compound & symmetry & system & method & longest distance from Sb to its first shell of neighbours [Å] & strain normal to the (001) plane [%] \\
\hline
stibnite Sb2S3 & Pnma & +1.5% biaxial strain in the (001) plane & r²SCAN+D3(BJ) & 2.852 & -1.187 \\